DFT results

- amorphous InGaZnO4 of low density (5.53 g/cm³), O atom (bonded to 1 In, 1 Ga and 1 Zn; 2.65 Å from the defect) at an O vacancy (charge 0; the missing O was bonded to 1 In and 2 Ga; nearest metals Ga at 1.5 Å, In at 1.7 Å, Ga at 2.5 Å, Zn at 3.3 Å and In at 3.4 Å): DFT-r2SCAN (remark: not checked against measurements; a learned potential made the glass; with the core hole its sign may differ) initial-state O 1s binding-energy shift (relative to its element's mean in the defect-free film) 0.00 eV, initial-state O 1s binding-energy shift (relative to the same atom without the defect) 0.14 eV
- diamond-cubic germanium, C_Ge defect, charge q = 0, n_def = 1×10²⁰ cm⁻³: r2SCAN + T-matrix and Boltzmann transport (remark: this method missed its lab check) mean phonon-defect scattering rate from the mass change alone (0.5 THz) 0.0074 ns⁻¹, mean phonon-defect scattering rate from the mass change alone (1 THz) 0.12 ns⁻¹, mean phonon-defect scattering rate from the mass change alone (1.5 THz) 0.68 ns⁻¹, mean phonon-defect scattering rate from the mass change alone (2 THz) 4.0 ns⁻¹, mean phonon-defect scattering rate from the mass change alone (3 THz) 26 ns⁻¹, mean phonon-defect scattering rate from the mass change alone (4 THz) 38 ns⁻¹
- Ru(0001) bearing 4.0 terrace F per nm², etch step *RuOF2 + *F → RuOF3(g) (the Ru is an adatom, and takes F from the terrace), periodic surface cell, 1.01 nm² in area: rev-vdW-DF2//r2SCAN+rVV10 (remark: not checked against measurements; other bonds change too; the open-shell product is less sure) overall barrier (largest rise from any state to a later one, desorption included) 4.55 eV
- single Zn adatom on clean α-Al2O3(0001), unreacted with the surface: rev-vdW-DF2 (remark: the same calculation in r2SCAN+rVV10 missed its lab check) binding energy against the free atom (positive if bound) 0.31 eV
- bare (110) face of molybdenum, dicarbonyl(methylcyclopentadienyl)(nitrosyl)molybdenum adsorbed on a full inhibitor layer of acetic acid (bound by AcOH → C2H3O* + O* + ½ H2; 3.9 per nm²), less one molecule per cell,, 1.54 nm² of surface per supercell: transition-state theory on r2SCAN+rVV10 (remark: not checked against measurements; with estimated vibrations) Arrhenius activation energy of molecular desorption (250 °C) 2.77 eV, log10 of the prefactor of molecular desorption in s⁻¹ (250 °C) 21.4, log10 of the rate constant of molecular desorption in s⁻¹ (150 °C) -11.6, log10 of the rate constant of molecular desorption in s⁻¹ (250 °C) -5.3, log10 of the rate constant of molecular desorption in s⁻¹ (350 °C) -1.1
- MoSi2(10-11) surface reaction MoOBr3* → MoOBr2* + Br* (hexagonal crystal structure, Si-terminated slab): harmonic transition-state theory on RPBE//rev-vdW-DF2 (remark: the surface itself rearranges; no saddle, as the path falls straight to the products) log10 of the forward rate constant in s⁻¹ (200 °C) 13.0, log10 of the forward rate constant in s⁻¹ (300 °C) 13.1, log10 of the forward rate constant in s⁻¹ (400 °C) 13.1, log10 of the backward rate constant in s⁻¹ (300 °C, per site at unit coverages) 5.4
- gaseous Si(OMe)3(OEt), name: ethoxytrimethoxysilane: ωB97X-D3(BJ) Si-O distance (center to ligand) 1.630 Å, smallest O-Si-O angle 107 degrees, largest O-Si-O angle 115 degrees
- a free-standing (100) film of 6 cation layers cut from polar orthorhombic (Pca21) HfO2, polar axis c, with 1 × (3 O replaced by 2 N) on each face per 25 Å² cell: r2SCAN+rVV10 (remark: not checked against measurements) mean bond length of N bound to 4 cations (at the surface) 2.12 Å, mean Bader charge of N bound to 4 cations (at the surface) -1.66 e, mean bond length of O bound to 2 cations (at the surface) 2.02 Å, mean Bader charge of O bound to 2 cations (at the surface) -1.30 e, mean bond length of O bound to 4 cations (at the surface) 2.22 Å, mean Bader charge of O bound to 4 cations (at the surface) -1.36 e
- V_O defect in amorphous Ga-Zn oxide, Ga/Zn = 1/5, Δμ = 0 relative to ½O2, E_F = CBM, sample 3 with 150 atoms: DFT-r2SCAN (remark: a learned potential made the glass; not checked against measurements) lowest formation energy plus long-range migration barrier (charge +2) 4.27 eV
- gas-phase dissociative ionization e⁻ + AlMe3(C2H4) → AlMe2(C2H4) + CH3⁺ + 2 e⁻: B2GP-PLYP-D3(BJ)//ωB97X-D3(BJ) (remark: not checked against measurements) thermochemical threshold energy at 0 K 12.42 eV
- alpha-quartz silicon dioxide, B_Si-C_O associate, global-minimum configuration found for each charge state: DFT-HSE06 (remark: the supercell may bias an open shell's anisotropy; not checked against measurements) lowest principal value of the elastic dipole (positive if it expands the crystal) (charge -1, Fermi level at the valence band top) -2.5 eV, middle principal value of the elastic dipole (positive if it expands the crystal) (charge -1, Fermi level at the valence band top) -1.6 eV, highest principal value of the elastic dipole (positive if it expands the crystal) (charge -1, Fermi level at the valence band top) 3.2 eV
- vapor-phase conversion of Co(CO)2(NO) into CoH(SiHCl2)(CO)2(NO) via SiH2Cl2 oxidative addition: ωB97X-D3(BJ) (remark: spin-contaminated; the bond is only partly broken in the product) Hirshfeld charge on the Co in the product -0.04 e
- c-silicon, Zn_Si-F_i associate, charge +1, spin 1, about Cs symmetry, nucleus: Si with 4 Si at 2.36 to 2.37 Å, 3.69 Å from the atom with the most spin, mean of 6 alike: DFT-HSE06 (remark: the ground state is unsure; not fully relaxed; sensitive to the k-mesh; the isotropic part lacks core polarization) principal ²⁹Si hyperfine value (smallest in size) -2.11 MHz, principal ²⁹Si hyperfine value (middle in size) -2.24 MHz, principal ²⁹Si hyperfine value (largest in size) -8.18 MHz
- tantalum disilicide (P6222), W_Si defect: PBEsol + defect scattering theory (remark: not checked against measurements) residual resistivity in the dilute limit (averaged over directions) 74.4 μΩ cm per at.%
- amorphous In-Ga-Zn oxide (In:Ga:Zn = 3:1:2), O atom (bonded to 4 In; 2.58 Å from the defect) at an O vacancy (charge +2; the missing O was bonded to 4 In; nearest metals In at 2.0 Å, In at 2.3 Å, In at 2.4 Å, In at 2.4 Å and Ga at 3.3 Å): LAK on r2SCAN geometries (remark: such values missed their lab check; a learned potential made the glass; includes a lasting rearrangement of the glass) quadrupole coupling C_Q of ¹⁷O -2.67 MHz
- reaction Al(N(CH3)2)2* → Al(N(CH3)2)* + N(CH3)2* on Al-terminated Al3Ta(110): optB88-vdW//rev-vdW-DF2 (remark: the same calculation in rev-vdW-DF2 missed its lab check) activation barrier from the adsorbed reactant 1.02 eV